DFT results

formula, case, theory, remark, "core-level Ir 4f7/2 binding energy (from the Fermi level, calibrated to one measured line) [eV]", core-level Ir 4f7/2 binding-energy shift (relative to the substrate's own line) [eV]
clean Ir(111), "surface Ir atom (bonded to 9 Ir, and to C of the adsorbate; 0.1 Å above the adsorbate-free surface's top heavy atom) beside the adsorbed product of the step OMe* → H2C=O* + H* (earlier: OMe is adsorbed alone), adsorption density 0.98 nm⁻²", PBEsol ΔSCF on r²SCAN+rVV10 geometries, the product may have lower forms, 60.45, -0.35